Simulation summary

| formula | symmetry | functional | states at Fermi level with spin-orbit coupling [per eV per atom] |
|---|---|---|---|
| TiNb2Te4 | C2/m | DFT-r2SCAN | 0.48 |